{"compound": "Al₄Ga₃P₇", "space_group": "#160", "system": "R3m chemical order, 43% hetero-pairs", "method": "HSE06", "calculated band gap [eV]": 2.25}
{"compound": "AsFSn₂", "space_group": "#31", "system": "at 1 gigapascals", "method": "GW (G0W0 from PBEsol)", "calculated band gap [eV]": 0.33}
{"compound": "hafnium(IV) silicate", "space_group": "#216", "expt.": "HfSiO4 (amorphous): band gap = 6.0 eV", "method": "PBE0", "calculated band gap [eV]": 7.23}
{"compound": "W3Mo4", "space_group": "Fmmm", "method": "revTPSS", "calculated band gap [eV]": 0.00}